Calculated properties

TiMo5 (11-2) (C2/m) by r²SCAN => E_surf 2.91 J/m²
Na6ZnBr8 (311) (Fm-3m) by r2SCAN+rVV10 => E_surf 0.34 J/m²
Cd2GeSiAs4 (116) (I-4) by r2SCAN+rVV10 => E_surf 0.82 J/m²
Zn2AsI (110) (I-42d) by r2SCAN+rVV10 => E_surf 0.47 J/m²
Heusler Co2FeSi (210) by r²SCAN => E_surf 2.68 J/m²
Fe2TiGa (100) (Fm-3m) by r²SCAN => E_surf 1.93 J/m²
AgCuAl2Te4 (102) (I-4) by r²SCAN => E_surf 0.39 J/m²
LaTiGe3 (10-12) (P6_3/mmc) by r²SCAN => E_surf 1.28 J/m²
CdGa2O4 (Pnma), (100) surface by r²SCAN => E_surf 1.29 J/m²
La3AlGe (131) (Fmmm) by r²SCAN (remark: perhaps lowered by a distortion) => E_surf 0.90 J/m²
Er2MgSi2 (221) (P4/mbm) by r²SCAN => E_surf 1.51 J/m²
CuZn2AlSe4 (001) (I-42m) by r2SCAN+rVV10 => E_surf 0.70 J/m²
Cd4OS3 (110) (P-43m) by r²SCAN => E_surf 0.46 J/m²
Ni2GaO2(BO3) ludwigite (201) by r2SCAN+U => E_surf 1.19 J/m²
BaIrGa6 (101) (P4/mmm) by r²SCAN => E_surf 0.90 J/m²
ZrRhGa (30-32) (P-62m) by r²SCAN => E_surf 1.75 J/m²
Ti5CuBi3 (21-30) (P6_3/mcm) by r2SCAN+rVV10 => E_surf 1.42 J/m²
L12 Cu3Al (110) by r²SCAN => E_surf 1.73 J/m²
TiMo7 (P4/mmm), (210) surface by r²SCAN => E_surf 3.30 J/m²
spinel ZnGa2O4 (310) by r²SCAN (remark: may be polar) => E_surf 1.60 J/m²
ThNiAs2 (102) (P4/nmm) by r²SCAN => E_surf 1.05 J/m²
In5P3S3 (100) (Pmm2) by r2SCAN+rVV10 => E_surf 0.71 J/m²
Co6AlGe (P4/mmm), (001) surface by r²SCAN => E_surf 2.26 J/m²
LiCu4 (001) (I4/m) by r²SCAN => E_surf 1.36 J/m²